Formula  Symmetry  Case  Functional  Remark  Result
Hg$_{4}$SSe$_{2}$Te  P4/mmm, No. 123  -  PET-OMat-S (machine-learned potential)  -  formation enthalpy 0.00 eV atom⁻¹
In3AlSb3As  Cm  -  mBJ  -  calculated band gap 0.68 eV
MgSc$_{3}$Pd$_{2}$  P4/mmm, No. 123  -  optB88-vdW  -  formation enthalpy -0.63 eV atom⁻¹
CuPd$_{2}$Sn  Fm-3m, No. 225  keeping the HfPd$_{2}$Sn lattice  PBEsol+D3(BJ)-ATM  -  lowest zone-centre optic mode frequency (negative when imaginary) 79.52 cm⁻¹
SrPbF$_{6}$  Fm-3m, No. 225  -  PET-MAD-S 1.6 (machine-learned potential)  -  G$_{H}$ 15.73 GPa; isotropic Young's modulus in the Voigt–Reuss–Hill (VRH) scheme 42.61 GPa; elastic stiffness coefficient c$_{11}$ 127.7 GPa; elastic stiffness coefficient c$_{12}$ 9.46 GPa; elastic stiffness coefficient c$_{44}$ 3.54 GPa; polycrystalline Poisson's ratio ν (Hill average) 0.355
ordered Sc$_{0.5}$Al$_{0.5}$N  P3m1, No. 156  uniaxial [11-20] strain of -2.25%  PBEsol  -  strain energy per atom 3.541 meV/atom; σ$_{uniaxial}$ (tensile > 0) -4.145 GPa
ordered Zr$_{0.25}$Ti$_{0.75}$Te$_{2}$  R-3m, No. 166  -  PBEsol+DMFT  -  maximum PM-phase persistent d-shell moment 0.085 μ_B; max. d-shell μ$_{inst}$ 1.533 μ_B; quasiparticle mass enhancement 1.135
Cu$_{2}$PtNi  Pmmm, No. 47  keeping the Ru$_{2}$PtNi lattice  vdW-DF-C09  -  magnetic moment per atom 0.05 μ_B/atom
Heusler Co$_{2}$MnSb  Fm-3m, No. 225  -  LDA  -  magnetic moment per atom 1.36 μ_B/atom
SrBePH  P3m1, No. 156  -  PBEsol  -  static k value 13.5
SrCdO2  Pnma  -  rMGGAC  doubtful  hole effective mass (harmonic mean over directions) 1.508 m_e
Cd2ScGe  P4/mmm  on the lattice of Mg2ScGe  r²SCAN  -  basal-plane ρ$_{e}$-ph at room temperature 9.940 μΩ cm; c-axis resistivity due to electron-phonon scattering at room temperature 13.12 μΩ cm; λ$_{ep}$ 0.267; average distance an electron travels between collisions at room temperature 13.77 nm